Simulation summary

r2SCAN+rVV10 gives trifluoroacetylacetone (enol) adsorbed on hydroxylated anatase TiO2(001), with 4.7 terminal OH per nm² (non-dissociative adsorption, θ = 0.78 nm⁻²) (remark: the real surface's reconstruction is left out) a shortest O-Ti bond length between adsorbate and surface of 2.32 Å, a closest H···O hydrogen-bonding contact, surface O-H as donor of 2.14 Å, a largest change in carbon-oxygen bond length on adsorption of 0.018 Å and a largest Δr(C–C) upon adsorption of -0.014 Å. rev-vdW-DF2 predicts that H2O adsorbed on bare C54-TiSi2(001) (coverage 0.64 per nm², intact) (remark: the thin slab distorts; the surface is metastable, as it has a lower form) has a shortest O-Ti bond length between adsorbate and surface of 2.22 Å. r2SCAN+rVV10 predicts that a methanol molecule adsorbed on the clean (100) surface of TiN (non-dissociative adsorption, θ = 0.86 nm⁻²) (remark: the program warned about an electronic state) has a shortest O-Ti bond length between adsorbate and surface of 2.25 Å, a largest change in carbon-oxygen bond length on adsorption of 0.012 Å, a largest change in oxygen-hydrogen bond length on adsorption of 0.008 Å and a largest change in carbon-hydrogen bond length on adsorption of -0.004 Å.